First-principles data

HSE06 run on wurtzite AlN in P63mc, Ca on Al's site next to Mg on Al's site, charge 0, spin 1, about Cs symmetry, nucleus: N with 2 Al at 1.87 Å, 1 Mg at 2.06 Å and 1 Ca at 2.25 Å, 3.77 Å from the atom with the most spin (remark: the ground state is unsure) finished: principal ¹⁴N hyperfine value (smallest in size) = -7.38 MHz, principal ¹⁴N hyperfine value (middle in size) = -7.64 MHz, principal ¹⁴N hyperfine value (largest in size) = 44.8 MHz, core-polarization part of the isotropic ¹⁴N hyperfine coupling = -17.3 MHz